amorphous InGaZnO4 of low density (4.75 g/cm³), O atom (bonded to 1 In, 1 Ga and 1 Zn; 2.32 Å from the defect) at interstitial H (charge -1; as a hydroxyl; nearest metals In at 2.5 Å, Zn at 2.5 Å, In at 2.8 Å, Ga at 2.9 Å and In at 3.0 Å) | r2SCAN meta-GGA (remark: not checked against measurements; a learned potential made the glass; metals trap two of the electrons, and in HSE06 such forms are almost never as stable as charge +1; without the cell's charged background, about 0.2 eV higher per unit of positive charge; with the core hole its sign may differ) | initial-state O 1s core-level binding energy shift relative to the O average in the defect-free film: 0.04 eV | initial-state chemical shift of the O 1s XPS binding energy from the same atom's defect-free value: -0.17 eV